- hexagonal Al₄SiC₄(21-30) slab: r²SCAN surface formation energy 2.0 J m-2
- Cu₂BiSbSe₂S₂(100) slab [No. 31]: r²SCAN+D4 surface formation energy 0.4 J m-2